DFT results

With PET-OMat-S (machine-learned potential), we obtain for monoclinic Mg$_3$PCl$_3$ (Pm) a wavenumber of the lowest-lying optical phonon at the Brillouin zone centre (negative if imaginary) of 58.52 cm-1.

Calculations on stannite copper cadmium tin sulfide (I$\bar{4}$2m) (under an applied pressure of 1.5 GPa) with DFT-HSE06 yield a wavenumber of the lowest-lying optical phonon at the Brillouin zone centre (negative if imaginary) of 60.70 cm-1.

Calculations on tetragonal HfTi$_2$Au (P4/mmm) (in the unit cell of HfZr$_2$Au) with HISS yield a wavenumber of the lowest-lying optical phonon at the Brillouin zone centre (negative if imaginary) of 19.74 cm-1.

With DFT-r2SCAN, we obtain for Cl6RbSrTl (P312) a wavenumber of the lowest-lying optical phonon at the Brillouin zone centre (negative if imaginary) of 14.01 cm-1, an average high-frequency dielectric constant of 2.600, an orientationally averaged refractive index in the long-wavelength limit of 1.613 and an optical anisotropy Δn (n$_e$ − n$_o$) of -0.075.

Calculations on Ni2CuIn (P4/mmm) with DFT (LDA) yield a wavenumber of the lowest-lying optical phonon at the Brillouin zone centre (negative if imaginary) of 127.5 cm-1.

Calculations on tetragonal TiZr$_2$Zn$_3$ (P4/mmm) with DFT-HSE06 yield a wavenumber of the lowest-lying optical phonon at the Brillouin zone centre (negative if imaginary) of 104.4 cm-1.

Calculations on cubic Cu$_3$PO$_4$ (copper(I) phosphate) (P$\bar{4}$3m) with DFT-PBEsol yield a wavenumber of the lowest-lying optical phonon at the Brillouin zone centre (negative if imaginary) of -118.8 cm-1.

With r²SCAN+D3(BJ), we obtain for Zr3Se5Te (P3m1) a wavenumber of the lowest-lying optical phonon at the Brillouin zone centre (negative if imaginary) of 20.55 cm-1.

With PET-OMAD-S+D3(BJ) (machine-learned potential), we obtain for cubic HfTa$_2$O$_7$ (Pa$\bar{3}$) a wavenumber of the lowest-lying optical phonon at the Brillouin zone centre (negative if imaginary) of 38.51 cm-1.

With DFT-HSE06, we obtain for tetragonal RhGe$_2$ (I4/mcm) a wavenumber of the lowest-lying optical phonon at the Brillouin zone centre (negative if imaginary) of 105.6 cm-1.

With DFT-HSE06, we obtain for cubic SrPdF$_6$ (Fm$\bar{3}$m) a wavenumber of the lowest-lying optical phonon at the Brillouin zone centre (negative if imaginary) of -39.38 cm-1.

With DFT-PBEsol, we obtain for tetragonal SrPtGe$_3$ (I4mm) (uniaxial [001] strain of +1.2%) a wavenumber of the lowest-lying optical phonon at the Brillouin zone centre (negative if imaginary) of 90.00 cm-1.

Calculations on orthorhombic TiNi$_5$ (Cmmm) with DFT-r2SCAN yield a wavenumber of the lowest-lying optical phonon at the Brillouin zone centre (negative if imaginary) of 184.6 cm-1.

Calculations on rhombohedral RbIrSe$_2$ (R$\bar{3}$m) with PET-OMAD-S (machine-learned potential) yield a wavenumber of the lowest-lying optical phonon at the Brillouin zone centre (negative if imaginary) of 73.65 cm-1, a κ$_l$,avg (300 K) of 3.110 W/m·K, a κ$_L$ (⊥ c, 300 K) of 4.131 W/m·K, a κ$_{ph}$ ∥ c at 300 K of 1.070 W/m·K and an average lattice thermal conductivity of the isotopically pure crystal at 300 K of 3.181 W/m·K.

Calculations on rhombohedral CaZrO$_3$ (calcium zirconate) (R$\bar{3}$) with MACE-MPA-0 (machine-learned potential) yield a wavenumber of the lowest-lying optical phonon at the Brillouin zone centre (negative if imaginary) of 149.3 cm-1.

Calculations on monoclinic ordered LaYP$_{0.5}$Sb$_{0.5}$Bi (P2/m) with DFT-r2SCAN yield a wavenumber of the lowest-lying optical phonon at the Brillouin zone centre (negative if imaginary) of 55.79 cm-1.

Calculations on monoclinic Ba$_2$BiTaO$_6$ (uniaxial [001] strain of +2%) with DFT-PBEsol yield a wavenumber of the lowest-lying optical phonon at the Brillouin zone centre (negative if imaginary) of 61.20 cm-1, an average high-frequency dielectric constant of 5.710 and an orientationally averaged refractive index in the long-wavelength limit of 2.390.

With DFT-r2SCAN, we obtain for tetragonal Ag$_2$InBS$_4$ (I$\bar{4}$) (biaxial ε$_∥$ = +3%, (001) plane) a wavenumber of the lowest-lying optical phonon at the Brillouin zone centre (negative if imaginary) of 26.46 cm-1, an average high-frequency dielectric constant of 6.782 and an orientationally averaged refractive index in the long-wavelength limit of 2.604.

With DFT-HSE06, we obtain for monoclinic AuInTe$_4$ (C2/m) (+3% (001) biaxial strain, out-of-plane dimension fixed) a wavenumber of the lowest-lying optical phonon at the Brillouin zone centre (negative if imaginary) of 24.06 cm-1.

With vdW-DF3-opt2, we obtain for rhombohedral Pb$_2$ScNbO$_6$ (lead scandium niobate) (R$\bar{3}$) a wavenumber of the lowest-lying optical phonon at the Brillouin zone centre (negative if imaginary) of -62.44 cm-1.

Calculations on orthorhombic ordered W$_{0.5}$Mo$_{0.5}$N (Amm2) with DFT-PBEsol yield a wavenumber of the lowest-lying optical phonon at the Brillouin zone centre (negative if imaginary) of 106.3 cm-1.

Calculations on cubic ZnLi$_3$ (Pm$\bar{3}$m) (in the unit cell of ZnAg$_3$) with DFT-PBEsol yield a wavenumber of the lowest-lying optical phonon at the Brillouin zone centre (negative if imaginary) of 186.3 cm-1.

Calculations on tetragonal MgAg$_2$SiTe$_4$ (I$\bar{4}$2m) (biaxial ε$_∥$ = -1%, (100) plane) with DFT-HSE06 yield a wavenumber of the lowest-lying optical phonon at the Brillouin zone centre (negative if imaginary) of 35.97 cm-1.

Calculations on 1T-niobium diselenide (P$\bar{3}$m1) (uniaxial [1$\bar{1}$00] strain of +0.75%) with optPBE-vdW yield a wavenumber of the lowest-lying optical phonon at the Brillouin zone centre (negative if imaginary) of 142.4 cm-1.